formula, space group, system, functional, remark, defect formation energy [eV]
Si₃C, No. 156, "neutral oxygen interstitial, silicon-rich, 36 atoms/cell", DFT-LDA, doubtful: it includes the strain energy of another functional's geometry, -3.47
KCd₄P₃, No. 166, "neutral antisite phosphorus on the cadmium sublattice (3-fold site), -3% biaxial (0001) strain, 32-atom supercell, elemental reference states", DFT (PBE), doubtful: it includes the strain energy of another functional's geometry, 1.20
ordered Hf₀.₂₅Zr₀.₂₅Ti₀.₅O₂, No. 8, "neutral vacant oxygen site (site 2 of 8), supercell size: 36 atoms, reference: pure elements", SevenNet-l3i5+D3(BJ) (machine-learned potential), -, 5.47
O3-sodium cobalt oxide, No. 166, "neutral oxygen self-interstitial, supercell size: 28 atoms, reference: pure elements", DFT (PBE), doubtful: it includes the strain energy of another functional's geometry, 2.45
GeSb2S2Te2, R3m, "neutral Ge vacancy, 28-atom cell, from the pure elements", vdW-DF, doubtful: it includes the strain energy of another functional's geometry, 1.10
CuMnSb, No. 119, "neutral antisite manganese on the antimony sublattice, supercell size: 24 atoms, reference: pure elements", DFT (PBEsol), -, 2.07
SnGe₂N₄, No. 11, "neutral vacant germanium site (site 1 of 2), supercell size: 28 atoms, reference: pure elements", PBE+D3, doubtful: it includes the strain energy of another functional's geometry, 7.94
FePTe₃, -, "neutral vacant phosphorus site in a sheet, supercell size: 30 atoms, reference: pure elements", r2SCAN meta-GGA, doubtful: it includes the strain energy of another functional's geometry, 0.07
dipotassium hexachlorotungstate (K₂WCl₆), No. 225, "neutral chlorine self-interstitial, supercell size: 36 atoms, reference: pure elements", DFT (PBEsol), -, 2.93
Al4P3As, Amm2, "neutral P vacancy (site 2 of 2), under -1.2% of biaxial strain in the (001) plane, 32-atom cell, from the pure elements", PBE+D3, doubtful: it includes the strain energy of another functional's geometry, 4.07
MgScSe₂I, No. 119, "neutral vacant iodine site, supercell size: 25 atoms, reference: pure elements", DFT (PBEsol), -, 3.07
Ti₂MnCo, No. 225, "neutral antisite titanium on the manganese sublattice, supercell size: 32 atoms, reference: pure elements", DFT (PBEsol), -, 1.57